orthorhombic silicon disulfide
functional: PET-MAD-S 1.6+D3(BJ) (machine-learned potential)
lowest Γ-point phonon frequency excluding acoustic modes (imaginary reported as negative): 78.10 cm⁻¹

In4N2PAs (P3m1, trigonal)
functional: rev-vdW-DF2
DOS near EF (about ±0.2 eV): 0.110 states/eV per atom

ZnCdAl2Ga2O8 (C2/m)
functional: EV93
remark: doubtful
mh* (harmonic average over directions): 1.619 m_e

lead metaantimonate (PbSb2O6) (C2/m, monoclinic)
functional: PBEsol
static k value: 19.0

NbAl (P63/mmc)
functional: PET-OMAD-S (machine-learned potential)
remark: without LO-TO splitting
top zone-centre optical mode: 351 cm⁻¹

YInSc2Ga2N6 (Cm, monoclinic)
functional: HSE06
calculated bandgap energy: 2.71 eV

Lu2S2Te (Immm, orthorhombic)
functional: TASK
remark: doubtful
CBM effective mass: 0.66 m_e

Mg2CdHg2Te5 (R3m)
functional: PET-MAD-S 1.6 (machine-learned potential)
remark: without LO-TO splitting
top zone-centre optical mode: 277 cm⁻¹

BaAgO2 (Cmcm, orthorhombic)
functional: mBEEF
remark: doubtful: it includes the strain energy of another functional's geometry
enthalpy of formation: -1.50 eV per atom

Cu3In2GaTe6 (Cm, monoclinic)
functional: LDA
remark: doubtful: it includes the strain energy of another functional's geometry
ΔH_mix relative to CuGaTe2 (R3m) and CuInTe2 (R3m): 0.249 meV atom⁻¹

KY2FeO6 (R-3, rhombohedral)
functional: PBEsol
remark: doubtful
mh* (harmonic average over directions): 6.200 m_e

VMnGa (I4mm, tetragonal)
functional: HSE06
atomic volume: 12.4 A^3/atom

CsCl-type PdLi (Pm-3m, cubic)
functional: r²SCAN
EPC constant λ: 0.115
electron mean free path at room temperature: 41.97 nm

In3Ga3Se2STe3 (P1, triclinic)
functional: r2SCAN+D3(BJ)
atomic volume: 28.9 A^3/atom

InBiV2O8 (I-4m2)
functional: HSE06
enthalpy of formation: -2.02 eV per atom

CrB-type YGe (Cmcm), -3.6% uniaxial strain along [100]
functional: PBEsol
atomic volume: 21.7 A^3/atom